* tetragonal HfPdNi2Ge2 (hafnium palladium nickel germanide) (space group P4mm, No. 99), ε_biax = +2% in the (001) plane: r²SCAN V/N 15 A^3/atom
* tetragonal Y-Zn-Ni-Pb compound YZnNiPb2 (space group I-4m2, No. 119): GGA-PBEsol lowest optical-branch frequency at the BZ center (negative for an imaginary mode) -61.62 cm^-1
* tetragonal Al2NP (space group P-4m2, No. 115), uniaxial strain ε = -2.4% along [100]: r²SCAN strain energy 4.882 meV per atom, uniaxial stress (tension positive) -4.442 GPa
* tetragonal Li2AgAsS4 (space group I-42m, No. 121): r²SCAN enthalpy of formation -0.7 eV atom⁻¹